Simulation summary

Crystal & Symmetry & System & Method & Remark & Result \\
\hline
aluminum & Fm$\bar{3}$m & P at a vacancy trap site, vacancies in equilibrium, under 1 bar of P2, if no compound forms & RPBE on rescaled r²SCAN geometries & not checked against measurements & log10 of the solubility in P atoms per host atom (100 °C) -2.5; log10 of the solubility in P atoms per host atom (400 °C) -2.7; log10 of the solubility in P atoms per host atom (800 °C) -2.6 \\
gaseous Co(N(CH3)2)(tmeda)Cl & - & tmeda: tetramethylethylenediamine & ωB97X-D3(BJ) & - & dipole moment 7.12 D \\
diamond cubic silicon & Fd$\bar{3}$m & Sb$_{\mathrm{Si}}$-Cl$_{\mathrm{i}}$, in its lowest form at each charge & DD-r²SCAN & - & lowest principal value of the elastic dipole (positive if it expands the crystal) (charge 0) 11.7 eV; middle principal value of the elastic dipole (positive if it expands the crystal) (charge 0) 12.6 eV; highest principal value of the elastic dipole (positive if it expands the crystal) (charge 0) 30.3 eV \\
shorted capacitor of polar (Pca21) Hf0.5Zr0.5O2 (001) on Ti-ended TiN(111) and under Ta(110) & - & 8 cation planes thick, ordered alloy, rock-salt TiN and bcc Ta strained to fit the film, abrupt single-domain model, polarization counted from cubic fluorite, polarized away from the top interface & LDA on r²SCAN+rVV10 geometries & the same calculation in HSE06 missed its lab check; the film became distorted at an interface & electron barrier (interface that the polarization points away from) 0.85 eV; electron barrier (interface that the polarization points toward) 0.30 eV; hole barrier (interface that the polarization points away from) 3.11 eV; hole barrier (interface that the polarization points toward) 3.65 eV \\